{"formula": "amorphous Si3N4 with 4.3 NH2 and 4.3 NH per nm²", "case": "reaction [C2H4S2]H* + MoCl5 → [C2H4S2]MoCl4* + HCl at a full inhibitor layer of 1,2-ethanedithiol (bound by ethanedithiol + NH2* → C2H5S2* + NH3; 3.4 per nm²), less one molecule per cell,, 1.16 nm² cell", "xc": "HSE06-D3(BJ)//r²SCAN+rVV10", "remark": "not checked against measurements; its edge-sharing tetrahedra may be unusually reactive; one patch of a glass that a learned potential made; the reference layer relaxed to a lower form; the slab has a lower form", "apparent barrier (transition state vs. separated reactants) [eV]": -0.59, "E_TS − E_IS, with the adsorbed state as initial state (IS) [eV]": 0.84, "reaction energy to the adsorbed products, relative to the separated reactants [eV]": -1.21, "overall reaction energy, separated reactants to separated products [eV]": -0.96}